When Sr3AlO4H (space group I4/mcm) is calculated with HSE06, the calculated widest gap near the Fermi level is 6.043 eV and the calculated gap between filled and empty levels is 6.043 eV.